When B2AsP (space group P-4m2, #115) is calculated with r2SCAN meta-GGA, the F_vib including zero-point energy at 50 K is 92 meV/atom, the F_vib including zero-point energy at 100 K is 91 meV/atom, the F_vib including zero-point energy at 200 K is 87 meV/atom, the F_vib including zero-point energy at 298 K is 77 meV/atom, the F_vib including zero-point energy at 600 K is 15 meV/atom and the F_vib including zero-point energy at 1000 K is -118 meV/atom.
When BaScSe2F (space group P4/mmm, #123) is calculated with r2SCAN meta-GGA, the F_vib including zero-point energy at 50 K is 29 meV/atom, the F_vib including zero-point energy at 100 K is 24 meV/atom, the F_vib including zero-point energy at 200 K is 2 meV/atom, the F_vib including zero-point energy at 298 K is -31 meV/atom, the F_vib including zero-point energy at 600 K is -175 meV/atom and the F_vib including zero-point energy at 1000 K is -424 meV/atom.